r2SCAN molecular dynamics predicts that the recoil ejection of Mo from the surface of (100)-oriented molybdenum with 7.6 × 10¹⁴ sulfur atoms/cm² added to its bare surface (one trajectory following a 8.432 eV push of Mo directly away from the surface along its normal, 9 Mo-Mo and 4 Mo-S bonds holding it, 1.25 Å beneath the uppermost atom, 0.79 nm² cell at 0 K) has an atomic-sphere magnetic moment of the Mo at t = 14.14 fs of 0.00 Bohr magnetons, an atomic-sphere magnetic moment of the Mo at t = 26.44 fs of 1.85 Bohr magnetons, an atomic-sphere magnetic moment of the Mo at t = 43.42 fs of 3.02 Bohr magnetons, an atomic-sphere magnetic moment of the Mo at t = 62.4 fs of 3.57 Bohr magnetons, an atomic-sphere magnetic moment of the Mo at t = 80.4 fs of 3.85 Bohr magnetons and an atomic-sphere magnetic moment of the Mo at t = 105.36 fs of 4.09 Bohr magnetons.